Computed values

A sheet of rhombohedral HfS3Se3Zr2 [R3] (layer count 3) was studied in rVV10, where its calculated minimum direct band gap equals 1.273 eV.